formula & symmetry & functional & remark & electron effective mass m* [m_e] \\
\hline
InAl₃Ga₃P₄Sb₃ & #8 & r2SCAN & - & 0.36 \\
K₂AlH₅ & #123 & PBEsol & - & 0.47 \\
K₂CaI₄ & #12 & PBEsol & doubtful & 0.70 \\
LiCuIn2Te3Se & Cm & PBEsol & doubtful: the gap is so narrow that the bands may be inverted & 0.06 \\
Sr₂CP₂BrI & #8 & r2SCAN & - & 1.78 \\
YLiSe2 & P-3m1 & PBEsol & - & 0.50 \\
LaInSe2 & Pmn21 & optB88-vdW & - & 0.54 \\
ordered Cd₀.₅Mg₀.₅S₀.₇₅Te₀.₂₅ & #160 & r2SCAN & - & 0.19 \\
Ca2In2O5 & I-42m & HLE16 & - & 0.45 \\
YAl₂ScO₆ & #1 & PBEsol & - & 0.49 \\
Al5Sb3As2 & Cm & LDA & doubtful & 0.39 \\
Sr₂YAuO₆ & #225 & HSE06 & doubtful & 0.45 \\
LaRhTe & F-43m & PBEsol & - & 0.33 \\
CsZnSbBr₄Cl₂ & #5 & r2SCAN & - & 1.26 \\
AlAsSiS & #156 & HSE06+D3(BJ) & - & 0.45 \\
ordered Sr₀.₂₅Ba₀.₇₅S & #123 & r2SCAN & doubtful & 0.45 \\